VCs2I3F (space group Immm, #71), +1% strain applied along the [010] axis by r2SCAN => lowest optical phonon at the zone centre (negative if imaginary) 27.17 cm⁻¹
NbAs2 (space group C2/m), +3% biaxial strain in the (100) plane, other dimensions held by r2SCAN => lowest optical phonon at the zone centre (negative if imaginary) 122.6 cm⁻¹
BiSeBr (space group P6_3mc, #186), +0.75% isotropic strain within the (0001) plane by PET-MAD-S 1.6+D3(BJ) (machine-learned potential) => lowest optical phonon at the zone centre (negative if imaginary) 19.92 cm⁻¹
high-temperature tetragonal NbPO5 by HSE06 => lowest optical phonon at the zone centre (negative if imaginary) 50.43 cm⁻¹
KNaCu2Se2 (space group P-3m1), -1% biaxial strain in the (0001) plane by PET-OMAD-S+D3(BJ) (machine-learned potential) => lowest optical phonon at the zone centre (negative if imaginary) 60.77 cm⁻¹
InNaCs2Br4 (space group P2/m, #10) by PBEsol => lowest optical phonon at the zone centre (negative if imaginary) 20.47 cm⁻¹, mean electronic relative permittivity 3.384, long-wavelength refractive index (mean over directions) 1.839
CsH2N (space group P21/m) by PBEsol => lowest optical phonon at the zone centre (negative if imaginary) 34.96 cm⁻¹, mean electronic relative permittivity 3.054, long-wavelength refractive index (mean over directions) 1.747
Al3Rh4Ti (space group P4/mmm, #123) by PBEsol => lowest optical phonon at the zone centre (negative if imaginary) 133.1 cm⁻¹, resistivity from phonons at 300 K (in the basal plane) 19.86 μΩ cm, resistivity from phonons at 300 K (along c) 16.99 μΩ cm, electron-phonon coupling constant λ 0.292, electrons' mean free path at 300 K 10.76 nm